First-principles data

the (11-20) trigonal GaAlNP surface in #156 (3.5 Å film) was studied in DFT (PBEsol), where its ⟨dNN⟩ equals 1.919 Å, its geometric slab thickness excluding atomic radii equals 2.752 Å and its minimum interatomic distance equals 1.788 Å.

Within PBE+D3(BJ), a sheet of rhombohedral YScCl6 in #146 (2 layers) is found to have a ⟨dNN⟩ of 2.512 Å, an out-of-plane distance between the outermost atoms of 8.847 Å and an average spacing between neighboring layers of 5.951 Å.